Computed values

* In5Al3P4As4 (P1), Cd substituting for In (site 2 of 5), 1 in 10: r2SCAN energy of substitution 0.96 eV
* Y2Sc3N5 (Immm), (010) surface, 4.6 Å film: PBEsol specific surface energy 1.12 J m⁻²